We ran HSE06 on the (110) surface of half-Heusler LiZnAs (space group F-43m) (4.2 Å film) and found that its specific surface energy is 0.5 J/m2.
When the (100) surface of SrAu4ZnIn (space group I-4m2) (3.5 Å film) is calculated with PBEsol, the specific surface energy is 1.1 J/m2.
When the (11-20) surface of LiAgC$_{2}$ (space group P-6m2) (3.8 Å film) is calculated with LDA (remark: doubtful: it includes the strain energy of another functional's geometry), the specific surface energy is 0.3 J/m2.
We ran MACE-MPA-0 (machine-learned potential) on the (100) surface of NbNiSi$_{2}$ (space group P4/nmm) (7.1 Å film) and found that its specific surface energy is 2.3 J/m2.
We ran r2SCAN+SOC on the (010) surface of α-HfSb$_{2}$ (3.7 Å film) (remark: doubtful: it includes the strain energy of another functional's geometry) and found that its specific surface energy is 0.8 J/m2.
We ran HSE06 on the (110) surface of SrPbSe2 (space group P4/mmm) (12.3 Å film) (remark: doubtful) and found that its specific surface energy is 0.2 J/m2.
We ran HISS on the (010) surface of BaScAuS$_{3}$ (space group P2$_{1}$/m) (3.9 Å film) (remark: doubtful: it includes the strain energy of another functional's geometry) and found that its specific surface energy is 0.3 J/m2.
When the (100) surface plane of tetragonal NdRu2Ge2 (space group I4/mmm) (8.4 Å thin film) is calculated with r2SCAN, the specific surface energy is 2.0 J/m2.
We ran PET-MAD-S 1.6 (machine-learned potential) on the (101) surface of IrRh$_{2}$Al$_{3}$ (space group P4/mmm) (11.3 Å film) and found that its specific surface energy is 2.6 J/m2.
We ran PBEsol on the (100) surface of Ni$_{2}$ZrGe$_{2}$ (space group P4/nmm) (7.6 Å film) and found that its specific surface energy is 1.7 J/m2.
We ran PET-OMat-S (machine-learned potential) on the (010) surface of HgZn$_{2}$O$_{3}$ (space group Fdd2) (5.1 Å film) and found that its specific surface energy is 0.5 J/m2.
We ran MS1 on the (11-20) surface of LaRhP (space group P6$_{3}$/mmc) (6.1 Å film) (remark: doubtful: it includes the strain energy of another functional's geometry) and found that its specific surface energy is 1.3 J/m2.
When the (001) surface of ScRu$_{4}$Sn$_{6}$ (space group I-42m) (4.9 Å film) is calculated with LDA (remark: doubtful: it includes the strain energy of another functional's geometry), the specific surface energy is 1.7 J/m2.
When the (11-20) surface of Sc$_{4}$Au$_{3}$In (space group R-3m) (7.2 Å film) is calculated with HSE06 (remark: doubtful: it includes the strain energy of another functional's geometry), the specific surface energy is 1.1 J/m2.
We ran PBEsol on the (010) surface of ordered Rb$_{0.4}$Na$_{0.6}$Br (space group C2/m) (8.9 Å film) and found that its specific surface energy is 0.2 J/m2.
We ran HSE06 on the (110) surface of RuPt$_{8}$ (space group I4/mmm) (11.7 Å film) (remark: doubtful: it includes the strain energy of another functional's geometry) and found that its specific surface energy is 1.9 J/m2.
We ran PET-OMAD-S (machine-learned potential) on the (110) surface of TiAgCuAl (space group P4mm) (8.0 Å film) and found that its specific surface energy is 1.7 J/m2.
When the (110) surface of Al$_{2}$CS (space group I-42d) (5.3 Å film) is calculated with r2SCAN, the specific surface energy is 1.7 J/m2.
When the (110) surface of NbIr4Al5 (space group P4/mmm) (4.2 Å film) is calculated with r2SCAN, the specific surface energy is 2.2 J/m2.
We ran BEEF-vdW on the (110) surface of TiVO$_{4}$ (space group Pmc2$_{1}$) (10.4 Å film) (remark: doubtful: it includes the strain energy of another functional's geometry) and found that its specific surface energy is 0.4 J/m2.
We ran SevenNet-l3i5+D3(BJ) (machine-learned potential) on the (100) surface of Ca2CdSb2 (space group Pnma) (10.7 Å film) and found that its specific surface energy is 0.6 J/m2.
When the (101) surface of Ti3Ru2Pt (space group P4/mmm) (11.7 Å film) is calculated with vdW-DF3-opt1 (remark: doubtful: it includes the strain energy of another functional's geometry), the specific surface energy is 2.6 J/m2.
When the (100) surface of CaAl2Te4 (space group I422) (4.0 Å film) is calculated with HSE06, the specific surface energy is 0.1 J/m2.
We ran optB88-vdW on the (110) surface of Rb$_{2}$SiF$_{6}$ (space group Fm-3m) (5.9 Å film) (remark: doubtful: it includes the strain energy of another functional's geometry) and found that its specific surface energy is 0.4 J/m2.
When the (010) surface of HgZn$_{2}$SSe$_{2}$ (space group Cm) (6.0 Å film) is calculated with WC, the specific surface energy is 0.4 J/m2.
When the (110) surface of SrIn2I4 (space group C2/m) (13.3 Å film) is calculated with PBEsol, the specific surface energy is 0.2 J/m2.
When the (010) surface of ordered Hf$_{0.5}$Ti$_{0.5}$Ge$_{2}$ (space group Amm2) (7.4 Å film) is calculated with AM05 (remark: doubtful: it includes the strain energy of another functional's geometry), the specific surface energy is 1.7 J/m2.
We ran PBEsol on the (100) surface of Zr$_{2}$TaSi$_{2}$ (space group P4/mbm) (13.7 Å film) and found that its specific surface energy is 2.8 J/m2.
When the (001) surface of Ta$_{11}$Ru (space group Immm) (13.7 Å film) is calculated with PBEsol, the specific surface energy is 2.8 J/m2.
When the (11-20) surface of Ga$_{3}$NPSb (space group P3m1) (5.6 Å film) is calculated with PBEsol, the specific surface energy is 0.4 J/m2.
When the (10-10) surface of SrPtZn (space group P-62m) (18.8 Å film) is calculated with LDA (remark: doubtful: it includes the strain energy of another functional's geometry), the specific surface energy is 1.0 J/m2.
We ran r2SCAN on the (100) surface of EuAgSeF (space group P4/nmm) (10.2 Å film) (remark: doubtful: it includes the strain energy of another functional's geometry) and found that its specific surface energy is 0.8 J/m2.